DFT results

Within N12, Ti2MnF9 in P-3m1 (remark: doubtful: it includes the strain energy of another functional's geometry) is found to have a formation energy from the elements of -3.17 eV atom⁻¹.